Simulation summary

Q: What does optB88-vdW//rev-vdW-DF2 give for (CH3)3CNH2 adsorbed on Mo(110) precovered with 5.3 Br per nm² (1.12 nm² cell) (remark: the same calculation in rev-vdW-DF2 missed its lab check on clean surfaces; the layer rearranges into a higher form than its reference, and a lower one may exist)?
A: The Ead (negative = bound) is -1.07 eV and the E_ads − E_ads(clean surface), positive if weaker is 0.33 eV.

Q: What does ωB97M-V//r²SCAN+rVV10 give for atomic N adsorbed on α-cristobalite SiO2(101) with 4.9 NH2 per nm² (coverage of 0.61 nm⁻²) (remark: not checked against measurements; the surface is metastable, as it has a lower form; at best metastable, as a reacted form is lower in r2SCAN+rVV10)?
A: The energy of adsorption, negative when adsorption is favorable is -0.18 eV and the E_ads (vs. ½ N2) is 4.83 eV.